DFT results

InCuSiS4 in I-4, (001) in-plane biaxial strain of -1% by DFT (r2SCAN) => computed E_gap 1.93 eV